Computed values

| crystal | symmetry | system | theory | κ$_{lat}$ (a axis) [W m-1 K-1] | LTC along the b-axis [W m-1 K-1] | κ$_L$,c [W m-1 K-1] |
|---|---|---|---|---|---|---|
| AlAs$_2$K$_2$Na | #72 | T/K = 300 | r2SCAN+rVV10 | 2.3 | 1.4 | 3.5 |